First-principles data

KNbO3 in its perovskite form, R3m phase, (111) film, biaxial strain of -2%, a ≤ b ≤ c in pseudocubic notation / r2SCAN+rVV10 (remark: not checked against measurements) / mean Nb polar displacement ⟨ua⟩: 0.096 Å / mean Nb polar displacement along the b axis: 0.096 Å / site-averaged Nb polar displacement δc: 0.096 Å